First-principles data

Crystal	Symmetry	Functional	Mean atomic volume [Å^3/atom]
Ga4BAs5	R3m	PBE+D3(BJ)	21.6